ωB97M-V without VV10//ωB97X-D3(BJ) predicts that gaseous TiCpBr3 (name: tribromo(cyclopentadienyl)titanium) has a magnitude of the dipole moment of 4.61 D.